We ran GGA-PBEsol on AgZnGa (I4mm) and found that its E_form is -0.02 eV per atom. When AuBaO₂(11-20) (P6₃/mmc, no. 194) (10.5 Å film) is calculated with r²SCAN, the surface energy σ is 0.43 J/m². When a neutral Cd-on-Ni antisite (Cd_{Ni}) in CdNiF₆ (R-3, no. 148) (32-atom cell, from the pure elements) is calculated with r²SCAN, the formation energy is 2.98 eV. When the (110) surface of TaB2 (I41/amd) (11.2 Å film) is calculated with HISS, the mean density of states in a window of roughly ±0.2 eV centred on EF is 0.189 states/eV per atom. When CoMnNbHf(110) (F-43m, no. 216) (4.3 Å film) is calculated with PBEsol+SOC (remark: doubtful: it includes the strain energy of another functional's geometry), the surface energy σ is 2.28 J/m². We ran HSE on a free-standing 2D crystal of Zr₂SSe₃ and found that its calculated maximum gap around the Fermi energy is 1.335 eV and its calculated gap between the highest occupied and lowest unoccupied levels is 1.335 eV. When K substituting for Rb in RbCdZrF7 (Cmcm) (1 in 4) is calculated with r²SCAN, the unit-cell parameter a is 6.796 Å, the unit-cell edge length b is 10.92 Å, the unit-cell parameter c is 8.465 Å, the average of the 10 shortest interatomic distances from the doping site is 2.978 Å and the change in average atomic volume is -2.584 %. We ran GGA-PBEsol on RhMnSrGe₂ (I-4m2, no. 119) and found that its E_form is -0.55 eV per atom.